DFT results

formula & case & method & remark & core-level Mo 3d5/2 binding energy (from the Fermi level, calibrated to one measured line) [eV] & core-level Mo 3d5/2 binding-energy shift (relative to the substrate's own line) [eV] & initial-state part of the Mo 3d5/2 shift (relative to the substrate's own line) [eV] & final-state (screening) part of the Mo 3d5/2 shift (relative to the substrate's own line) [eV] \\
\hline
bare Mo(110) & surface Mo atom (bonded to H and 10 Mo, and to F of the adsorbate; level with the adsorbate-free surface's top heavy atom) beside reacted HF (split into F (on Mo) and H (on Mo)), coverage 0.89 per nm² & r2SCAN ΔSCF on r2SCAN+rVV10 geometries & its lab check passed, but had no case like this; other products may be lower & 227.93 & 0.04 & 0.19 & -0.15 \\